Simulation summary

Q: What does RPBE-D3//r²SCAN+rVV10 give for clean monoclinic ZrO₂(-111) substrate after TaCl₅ adsorption (undissociated, 0.75 molecules/nm²) (remark: not checked against measurements)?
A: The adsorption energy (negative if bound) is -2.68 eV.

Task: estimate the a collision-limit estimate on ωB97M-V//PBE0-D3(BJ) result for the gas-phase reaction SiMe3I → SiMe3 + I (remark: not checked against measurements).
Answer: upper limit of log10 k∞ (k∞ in s⁻¹) at 200 °C -20.5, upper limit of log10 k∞ (k∞ in s⁻¹) at 300 °C -14.0 and upper limit of log10 k∞ (k∞ in s⁻¹) at 400 °C -9.4

Task: estimate the DFT (r2SCAN) result for SnPd₅P [P4/mmm].
Answer: unit-cell parameter a 3.959 Å and unit-cell edge length c 6.967 Å

Task: estimate the DD-RSH-CAM result for an As dopant on a Pb site (As_{Pb}) in macedonite (TiPbO₃) (remark: a lower state may be missing; a further charge may be stable; this method missed its lab check).
Answer: upper limit of the stable charge-state range 1 e

Task: estimate the ωB97M-V/C-PCM//B3LYP-D4 result for the aqueous cleavage of the Zr-O bond of Zr(OH)3-OZr(OH)3 (a cluster model of ZrO2) by HBr (3 further explicit waters, etchant at 1 mol/L, its parts already together, a path on which the metal first binds the new group) (remark: this method missed its lab check; the metal has fewer neighbors than in many solids, so may react far more easily than its film; the metal may hold too few waters; ωB97M-V's barriers on metals are below measured ones; forms with a further bridge, which can be much lower, were left out).
Answer: Gibbs free energy barrier at 25 °C (largest rise from the reactants or any preceding minimum) 60.4 kJ/mol and log10(k_Eyring/s⁻¹) per bond at 25 °C with 1 mol/L pre-associated etchant 2.2

Q: What does RPBE ΔSCF on r²SCAN+rVV10 geometries give for a Cl atom (in AlCl2; bonded to Al, and to Rh of the surface) of the adsorbed product of the step AlCl3 → AlCl2* + Cl* on bare Rh(111) (coverage 1.01 per nm²) (remark: its lab check passed, but had no case like this; the product may have lower forms)?
A: The Cl 2p3/2 binding energy (referenced to the Fermi level, calibrated to one measured line) is 198.47 eV.

Q: What does r²SCAN+rVV10 on rescaled r²SCAN geometries give for F trapped at a vacancy in W [Im-3m] (F next to 5 W, including the vacancy's formation, F taken from HF with release of H2) (remark: not checked against measurements)?
A: The heat of solution without zero-point correction is 5.07 eV and the heat of solution with the ZPE correction calculated in r2SCAN is 4.99 eV.

Q: What does DFT-PBEsol give for the band of the twist of NH2 bonded to Hf and Si (mixed with the rock of NH2 bonded to Hf and Si; the lower in wavenumber of 2 such; one mode per cell) at the reacting site after the step N-HfCl3* + NH3 → N-HfCl2(NH2)* + HCl (earlier: HfCl4 binds at N-H and loses Cl as HCl) on β-Si3N4(0001) with 6.0 NH2 and 6.0 NH per nm² (1.5 nm² cell) (remark: such values missed their lab check in r2SCAN+rVV10; the product may have lower forms)?
A: The harmonic frequency is 926 1/cm.

Task: estimate the B2GP-PLYP-D3(BJ)//ωB97X-D3(BJ) result for the gas-phase DEA reaction SiBr₂ + e⁻ → SiBr + Br⁻ (remark: not checked against measurements).
Answer: thermochemical threshold at 0 K 0.42 eV

Q: What does detailed balance with unit sticking on optB88-vdW//rev-vdW-DF2 give for adsorbed CO₂ on Al/Sc-terminated Al₃Sc(111) (remark: the same calculation in rev-vdW-DF2 missed its lab check on binding energies)?
A: The log10 k_des(200 °C) in s⁻¹ is 2.6, the log10 k_des(300 °C) in s⁻¹ is 5.1 and the log10 k_des(400 °C) in s⁻¹ is 6.8.

Q: What does DFT-PBEsol give for a 3-atom Cu cluster on α-cristobalite SiO2(101) with 4.9 single silanols per nm² (unreacted with the surface) (remark: the same calculation in r2SCAN+rVV10 missed its lab check; may include a change of the surface itself)?
A: The energy of the heaped or upright form less the flat-lying form is 0.12 eV.

Q: What does ωB97M-V//ωB97X-D3(BJ) give for gaseous CH2C≡CH⁺ (cation of: propargyl radical)?
A: The spin multiplicity of the ground state is 1.

Task: estimate the r²SCAN+rVV10//rev-vdW-DF2 result for the surface reaction PH₃* → PH₂* + H* on the Si-terminated PtSi(011) surface (axes b < a < c) (remark: the same calculation in rev-vdW-DF2 missed its lab check).
Answer: transition-state energy relative to the adsorbed reactant 0.38 eV and TS energy vs. gas-phase reactant -0.62 eV

Task: estimate the B2GP-PLYP-D3(BJ)//ωB97X-D3(BJ) result for gaseous ZrCl(OEt) (name: chloro(ethoxo)zirconium) (remark: not checked against measurements; a ground state's spin is unsure; not a one-electron transition, so may not be a spectrum's first strong band).
Answer: first vertical ionization energy 6.68 eV

Task: estimate the optB88-vdW//rev-vdW-DF2 result for the dissociation of SiH₃N(C(CH₃)(NCH₃))(CH₃)* into SiH₂N(C(CH₃)(NCH₃))(CH₃)* and H* on Ru/Si-terminated RuSi(110) (CsCl structure) (remark: not checked against measurements).
Answer: reaction energy at infinite separation of the adsorbed species -0.23 eV

Q: What does B2GP-PLYP-D3(BJ)//ωB97X-D3(BJ) give for gaseous ReI2 (name: rhenium diiodide) (remark: not checked against measurements; probably a little low, as the bonds to iodine come out too short)?
A: The electron affinity at the fixed neutral geometry is 2.38 eV and the VDE (anion) is 2.40 eV.

Q: What does r²SCAN+rVV10 give for the removal of one surface atom as RuF5(g) on Ru(0001) surface carrying 7.9 adsorbed fluorine atoms per nm², with no termination before adsorption (A = 0.76 nm² per surface cell) (remark: not checked against measurements; an upper bound)?
A: The minimum removal energy over the sites sampled, any ligands coming from the surface is 7.56 eV.

Q: What does RPBE + Boltzmann transport with electron-phonon scattering give for cubic ReO₃ (remark: the same calculation in r2SCAN missed its lab check)?
A: The resistivity due to electron-phonon scattering at 295 K is 6.16 micro-ohm cm and the electron mean free path at 295 K, ρλ/ρph is 21.5 nm.

Q: What does ωB97M-V/SMD//B3LYP-D4 give for Si–Si oxidation in SiH(SiH₃)₂–SiH₃ (Si cluster model) by CH3COOOH(aq) (concerted oxidation with 3 additional explicit waters, etchant concentration 1 mol L⁻¹) (remark: this method missed its lab check)?
A: The electronic energy of the reactant complex relative to the isolated reactants is -30.7 kJ/mol, the electronic energy of the transition state relative to the separated reactants (2 Si-O bonds form, Si-Si breaks, O-O breaks and 2 H transfers) is 57.9 kJ/mol and the electronic energy of the post-reaction complex with respect to the separated reactants is -516.9 kJ/mol.

Q: What does r²SCAN+rVV10 give for SiMe3Cl adsorbed on a free sheet of graphene (undissociated, 0.77 molecules/nm²)?
A: The smallest interatomic distance between non-bonded adsorbate H and surface C atoms is 2.73 Å.

Q: What does LAK + defect scattering theory give for substitutional Cl (Cl_Y) in the off-centre configuration in YAl₃ [P6₃/mmc] (remark: not checked against measurements; another form has nearly the same energy)?
A: The isotropic average of the dilute-limit defect resistivity per at.% is 44.3 μΩ cm per at.%.

Q: What does ωB97M-V//ωB97X-D3(BJ) give for the gas-phase dissociation ReCl2⁻ → ReCl⁻ + Cl (remark: not checked against measurements)?
A: The 0 K dissociation energy is 5.14 eV.

Task: estimate the r²SCAN+rVV10 result for Ti-doped t-Hf₀.₅Zr₀.₅O₂ (P42/nmc, 6.25% Ti on cation sites) (polar-phase (111) in-plane lattice, ε∥ = -1%, this phase in its lowest-energy epitaxial orientation, single quasirandom Hf₁₅Zr₁₅Ti₂O₆₄ supercell) (remark: the tetragonal cell is distorted, and is tetragonal only on average).
Answer: mean net Bader charge of Ti 2.33 e, mean net Bader charge of Hf 2.73 e, mean net Bader charge of Zr 2.70 e and mean net Bader charge of O -1.34 e

Task: estimate the DFT (r2SCAN) result for a Pt dopant on a C site (Pt_{C}) in 4H-SiC (substitutional site 2a, coordination number 4 with Si ligands, mean bond length at the site 1.89 Å).
Answer: shortest Pt–Si bond length, q = 0 2.24 Å and Pt displacement from the ideal lattice site, charge state 0 0.45 Å

Task: estimate the ωB97X-D3(BJ) result for gaseous AlMe2(OtBu)⁺ (doublet, cation of: (tert-butoxo)dimethylaluminium).
Answer: charge on the Al atom from Hirshfeld population analysis (HPA) 0.75 e, minimum Hirshfeld partial charge on any one CH3 ligand 0.02 e, q_max (Hirshfeld, single CH3 ligand) 0.28 e, t-butoxide ligand charge (Hirshfeld) -0.06 e, Hirshfeld spin population on the Al atom 0.10 and minimum stockholder (Hirshfeld) spin population summed over the atoms of one methyl ligand 0.15

Task: estimate the DFT (r2SCAN) result for randomly deposited and annealed hydrogen on BCC Mo(100) (surface density 8.2 atoms/nm²) (averaged over 2 configurations, surface cell area 159 Å²) (remark: the bare face reconstructs in this cell).
Answer: mean Mo-H bond length between added atoms and substrate 1.90 Å

Task: estimate the HSE06-D3(BJ)//r²SCAN+rVV10 result for the etch step CH3F(g) → CH3 (on 1 O) + F (on 1 Hf) (CH3F breaking its C-F bond) on clean surface of amorphous HfO₂ (A = 1.19 nm² per surface cell) (remark: not checked against measurements; one patch of a glass that a learned potential made).
Answer: binding energy of the reactant on the surface before reaction (negative if bound) -0.96 eV and energy of reaction, separated reactants to product -1.90 eV

Task: estimate the PBEsol on rescaled r²SCAN geometries (VASP) result for Ge on As's site at the coherent twin boundary on (111) in GaAs [F-43m] (a rotation twin, charge -1, relative to its site in the bulk on the polar fault's lower-energy side) (remark: not checked against measurements; uncertain by about 0.005 eV from the potential step across the fault).
Answer: E_seg (hexagonal stacking, 1.2 Å from the fault midplane toward the cation face) 0.015 eV, relative defect energy ΔE at a cubic (k) site 2.1 Å from the fault mid-plane towards the anion-polar face 0.010 eV and relative energy of the site with local cubic stacking 4.5 Å from the fault midplane on the cation-face side 0.000 eV

Task: estimate the ωB97M(2)//PBE0-D3(BJ) result for the gas-phase reaction Zn(NEt2)2 + H2O → Zn(NEt2)(OH) + HNEt2 (remark: not checked against measurements).
Answer: reaction enthalpy at 298 K -15.2 kJ/mol

Q: What does ωB97M-V//ωB97X-D3(BJ) give for the gas-phase dissociation BBr2(SH) → BBr2 + SH (remark: not checked against measurements)?
A: The energy required to break the bond at T = 0 K is 4.53 eV.

Task: estimate the r²SCAN on HSE06 geometries result for an Ag dopant on a Zn site (Ag_{Zn}) in wurtzite ZnO [P6₃mc] (charge +1, spin 1, about Cs symmetry, nucleus: O with 3 Zn at 1.95 to 2.00 Å and 1 Ag at 2.09 Å, 2.09 Å from the atom with the most spin, mean of 2 alike).
Answer: nuclear quadrupole coupling constant of ¹⁷O -1.80 MHz and net spin within the atom's Voronoi cell 0.179 electrons

Q: What does DFT (r2SCAN) give for MoP2 [Cmc21] (r2SCAN structure, axes a < c < b)?
A: The areal ballistic conductance for transport normal to the (111) plane is 0.166 ×10¹⁵ S/m².